1. TaTiCo₃Cu intermetallic in R3m: optB88-vdW density of states within about 0.2 eV of the Fermi level 1.244 states/eV per atom
2. calcium magnesium selenide (CaMg₅Se₆) in C2/m, (100)-plane biaxial strain: +0.8%: r2SCAN-L volume 21.4 Å³ per atom
3. As₃GaIn₅Sb₃ in Pmm2, +1.2% strain applied along the [100] axis: r2SCAN0 (remark: doubtful: the run may have ended in a false, metastable or unconverged electronic or spin state) calculated band gap 0.18 eV
4. In5AlN3Sb3 in Amm2: BEEF-vdW density of states within about 0.4 eV of the Fermi level 0.325 states/eV per atom